1. Bi3Se3O (space group P63/m): hybrid DFT (HSE06) (remark: doubtful) DOS near EF (about ±0.4 eV) 0.250 states/eV per atom
2. MgZr3N (space group Cmcm), Ta substituting for Zr (15-fold site), 1 in 18: DFT (PBEsol) DOS near EF (about ±0.4 eV) 0.650 states/eV per atom
3. CaNbPd6 (space group #123), La substitutional on Ca (La_Ca), 1 in every 4 substituted: DFT (r2SCAN) DOS near EF (about ±0.4 eV) 0.242 states/eV per atom
4. Cr3Si-type Nb3Rh, Li substitutional on Rh (Li_Rh), 1 in every 8 substituted: DFT (PBEsol) DOS near EF (about ±0.4 eV) 0.918 states/eV per atom
5. antiperovskite Cr3PtN: hybrid DFT (HSE06) (remark: not the ground state; doubtful) DOS near EF (about ±0.4 eV) 0.591 states/eV per atom
6. SrCa2Zn2 (space group P4/mbm), Cd substituting for Ca, 6.25% Cd: hybrid DFT (HSE06) DOS near EF (about ±0.4 eV) 0.606 states/eV per atom
7. HfZrV4 (space group #216): WC DOS near EF (about ±0.4 eV) 1.928 states/eV per atom
8. NiPt3Si4Ge4 (space group P4/mmm): hybrid DFT (HSE06) DOS near EF (about ±0.4 eV) 0.278 states/eV per atom
9. TaMo3Se6Te2 (space group #156), Sc substitutional on Mo (Sc_Mo) (site 2 of 3), 1 in every 9 substituted: r2SCAN+rVV10 DOS near EF (about ±0.4 eV) 0.317 states/eV per atom, spin polarisation near the Fermi level -0.70 %, largest single-site spin moment (m_max) 0.355 μ_B
10. Au3Sn3Bi (space group #148): HISS DOS near EF (about ±0.4 eV) 0.353 states/eV per atom
11. HfPt6Ga (space group #123), neutral Pt-site vacancy (V_Pt) (next to 4 Ga and 8 Pt), cell size N_atoms = 32: rev-vdW-DF2 DOS near EF (about ±0.4 eV) 0.461 states/eV per atom
12. Ba2Pd4AuSn3 (space group #115), Si substitutional on Sn (Si_Sn) (5-fold site), x_Si = 8.33%: optPBE-vdW DOS near EF (about ±0.4 eV) 0.526 states/eV per atom
13. Y2Pt3ZnCd2 (space group #8): DFT (r2SCAN) DOS near EF (about ±0.4 eV) 0.434 states/eV per atom
14. Zr2CoS4 (space group #8): r2SCAN+rVV10 DOS near EF (about ±0.4 eV) 0.290 states/eV per atom, spin polarisation near the Fermi level -72.17 %, largest single-site spin moment (m_max) 1.293 μ_B
15. SrPt2B (space group P3212), Ga substituting for B, 1 in 9: mBEEF DOS near EF (about ±0.4 eV) 0.350 states/eV per atom
16. BaSrCaFeO6 (space group F-43m), neutral H interstitial, 30-atom cell: DFT (PBEsol) DOS near EF (about ±0.4 eV) 0.446 states/eV per atom, spin polarisation near the Fermi level -26.05 %, net spin magnetic moment per cell 11 μ_B, largest single-site spin moment (m_max) 2.213 μ_B
17. Hf2TaS5Te (space group #156), neutral S-site vacancy (V_S) (site 4 of 5), cell size N_atoms = 36: DFT-LDA DOS near EF (about ±0.4 eV) 0.473 states/eV per atom
18. L12 Fe3Ge, Sn substitutional on Fe (Sn_Fe), x_Sn = 16.7%: AM05 DOS near EF (about ±0.4 eV) 0.848 states/eV per atom, spin polarisation near the Fermi level 12.28 %, net spin magnetic moment per cell 3.976 μ_B, largest single-site spin moment (m_max) 2.615 μ_B
19. HfNbTi3C5 (space group I4mm), neutral C vacancy (next to 6 Ti), 50-atom cell: DFT (r2SCAN) DOS near EF (about ±0.4 eV) 0.224 states/eV per atom
20. HfZr3Ta2N6 (space group Cm), S substituting for N (next to 2 Hf, 2 Ta and 2 Zr), 1 in 18: DFT (r2SCAN) DOS near EF (about ±0.4 eV) 0.340 states/eV per atom
21. Zr3Ti3CoSe2 (space group #189), Cl substitutional on Se (Cl_Se), x_Cl = 25%: r2SCAN+rVV10 DOS near EF (about ±0.4 eV) 0.717 states/eV per atom
22. V4C3 (space group #65), neutral vanadium-site vacancy (v_V) (5-fold site), cell size N_atoms = 28: HISS DOS near EF (about ±0.4 eV) 0.369 states/eV per atom
23. Au5Sn (space group #155), In substitutional on Au (In_Au) (next to 10 Au and 2 Sn), 1 in every 20 substituted: DFT-LDA (remark: doubtful) DOS near EF (about ±0.4 eV) 0.259 states/eV per atom
24. V3AlC2 (space group #194), neutral vanadium antisite on the Al site, cell size N_atoms = 48: DFT (PBEsol) DOS near EF (about ±0.4 eV) 0.547 states/eV per atom
25. HfZrTi2Ni4Si4 (space group #8): r2SCAN+rVV10 DOS near EF (about ±0.4 eV) 0.595 states/eV per atom
26. Nb10Si6C (space group #162), neutral Si antisite on the Nb site (Si_Nb) (site 1 of 3), cell size N_atoms = 34: hybrid DFT (HSE06) DOS near EF (about ±0.4 eV) 0.361 states/eV per atom
27. TaW3S2Se6 (space group P-6m2), Sb substituting for Se (site 2 of 3), 16.7% Sb: rev-vdW-DF2 DOS near EF (about ±0.4 eV) 0.369 states/eV per atom
28. Sr2RuNbO6 (space group #225), Ni substitutional on Ru (Ni_Ru), 1 in every 4 substituted: DFT (r2SCAN) DOS near EF (about ±0.4 eV) 0.269 states/eV per atom, spin polarisation near the Fermi level -59.39 %, net spin magnetic moment per cell 3.4 μ_B, largest single-site spin moment (m_max) 0.902 μ_B
29. NiAs-type AlAs (space group P63/mmc), Si substituting for As, 1 in 36: hybrid DFT (HSE06) DOS near EF (about ±0.4 eV) 0.173 states/eV per atom
30. CaPd2PAs (space group #107), Si substitutional on As (Si_As), 1 in every 9 substituted: AM05 DOS near EF (about ±0.4 eV) 0.400 states/eV per atom
31. Cu3Au-type TiPt3: r2SCAN-L DOS near EF (about ±0.4 eV) 0.770 states/eV per atom
32. YFeGe (space group #139): DFT-LDA DOS near EF (about ±0.4 eV) 0.758 states/eV per atom, largest single-site spin moment (m_max) 0.003 μ_B, spin polarisation near the Fermi level -18.55 %